Simulation summary

monoclinic HfO2, Ca–C defect pair (CaHf–CO), defect charge +2, O site with CN = 3, host d(O–Hf) = 2.04–2.14 Å / r²SCAN (remark: such values missed their lab check, which had only other elements) / initial-state Hf 4f core-level binding energy shift relative to the pristine crystal for an atom 2.7 Å from the defect center 0.70 eV / initial-state Hf 4f core-level binding energy shift relative to the pristine crystal for an atom 2.9 Å from the defect center 0.43 eV / initial-state Hf 4f core-level binding energy shift relative to the pristine crystal for an atom 3.8 Å from the defect center 0.65 eV / initial-state Hf 4f core-level binding energy shift relative to the pristine crystal for an atom 3.9 Å from the defect center 0.65 eV
HfZrO4 in Pc, Al on Zr's site next to Ta on Hf's site, polar orthorhombic phase, Hf and Zr in alternate (001) planes, charge 0 / r²SCAN (remark: such values missed their lab check, which had only other elements) / initial-state Hf 4f core-level binding energy shift relative to the pristine crystal for an atom 5.3 Å from the defect center -0.09 eV